Q: What does r2SCAN give for orthorhombic Sc₅NiSi₂ (Cmcm)?
A: The net magnetization is 0.0 μB/atom.

Task: estimate the PBE result for Fe7Co4Si5 (Amm2).
Answer: net magnetization 1.0 μB/atom